compound & case & method & remark & decimal log of the ratio of uptake rates on oxidized Mo and on SiO$_2$ at 150 °C & decimal log of the ratio of uptake rates on oxidized Mo and on SiO$_2$ at 250 °C & decimal log of the ratio of uptake rates on oxidized Mo and on SiO$_2$ at 350 °C \\
\hline
amorphous MoO3 with 4.1 OH per nm² (a model of molybdenum's native oxide) versus amorphous SiO2 with 4.1 OH per nm² & initial uptake of tetrakis(ethylmethylamido)hafnium with no inhibitor, precursor at 10 Pa & transition-state theory on optB88-vdW//r2SCAN+rVV10 (no better than guessing on published processes) & r2SCAN+rVV10 missed its lab check on sticking probabilities; first steps on ideal surfaces, not a film's selectivity; one patch of a glass that a learned potential made; the slab has a lower form; this approach missed its lab check on selectivity; uptake on SiO2 may be too high; uptake on oxidised Mo may be too high & 0.0 & 0.0 & 0.0 \\